Calculated properties

Within r²SCAN+rVV10, CdHgSe2 (space group P3m1) is found to have a C11 of 71.8 GPa, a C12 of 47.8 GPa, a C13 of 39.6 GPa, a C33 of 82.4 GPa, a C44 of 11.0 GPa and a C14 of 0.3 GPa. Within DFT-r2SCAN, GaRhFeTa (space group F-43m) is found to have a C11 of 275 GPa, a C12 of 177 GPa and a C44 of 112 GPa. Within DFT-r2SCAN, Pt2Pd2Ni (space group I4/mmm) is found to have a C11 of 366 GPa, a C12 of 122 GPa, a C13 of 181 GPa, a C33 of 278 GPa, a C44 of 99.4 GPa and a C66 of 61.4 GPa. Within r²SCAN+U, SrCoTaO5 (space group C2/c) (remark: elastically unstable) is found to have a C11 of 148 GPa, a C12 of 69.7 GPa, a C13 of 75.3 GPa, a C22 of 254 GPa, a C23 of 98.0 GPa and a C33 of 235 GPa. CrMgF6 (space group R-3) was studied in r²SCAN+U, where its C15 equals -5.2 GPa. Ca3Ni2Si4 (space group C2/m) was studied in DFT-r2SCAN, where its C46 equals -14.9 GPa. Within DFT-r2SCAN, MoIrPt (space group Imm2) is found to have a C11 of 605 GPa, a C12 of 235 GPa, a C13 of 117 GPa, a C22 of 499 GPa, a C23 of 254 GPa and a C33 of 515 GPa. Within DFT-r2SCAN, Y6BS5 (space group C2/m) is found to have a C11 of 169 GPa, a C12 of 46.3 GPa, a C13 of 62.1 GPa, a C22 of 169 GPa, a C23 of 61.5 GPa and a C33 of 151 GPa. Within DFT-r2SCAN, ErNiB4 (space group Pbam) is found to have a C44 of 115 GPa, a C55 of 124 GPa and a C66 of 214 GPa. Within DFT-r2SCAN, Co4VGe2 (space group R-3m) is found to have a C11 of 293 GPa, a C12 of 114 GPa, a C13 of 102 GPa, a C33 of 275 GPa, a C44 of 52.3 GPa and a C14 of -12.7 GPa. Within DFT-r2SCAN, Ba2Ag4ZnGa3 (space group P-4m2) (remark: elastically unstable) is found to have a C11 of 88.4 GPa, a C12 of 24.2 GPa, a C13 of 50.5 GPa, a C33 of 61.9 GPa, a C44 of 15.4 GPa and a C66 of -0.8 GPa. Within r²SCAN+U, CrInMnO4 (space group Imma) is found to have a C44 of 77.1 GPa, a C55 of 69.0 GPa and a C66 of 43.3 GPa. Ga3V8 (space group C2/m) was studied in DFT-r2SCAN, where its C46 equals 1.1 GPa. SrMg7Ag5 (space group Imm2) was studied in DFT-r2SCAN, where its C11 equals 107 GPa, its C12 equals 35.7 GPa, its C13 equals 28.0 GPa, its C22 equals 107 GPa, its C23 equals 23.3 GPa and its C33 equals 104 GPa. Ba11Ta6S26 (space group P1) was studied in r²SCAN+rVV10, where its C24 equals -2.2 GPa, its C25 equals -0.5 GPa, its C26 equals -2.0 GPa, its C34 equals -2.4 GPa, its C35 equals -3.2 GPa and its C36 equals -1.1 GPa. Ta2SrS6 (space group C2/m) was studied in r²SCAN+rVV10, where its C44 equals 12.0 GPa, its C55 equals 25.7 GPa, its C66 equals 22.3 GPa, its C15 equals 14.0 GPa, its C25 equals 5.1 GPa and its C35 equals -9.4 GPa.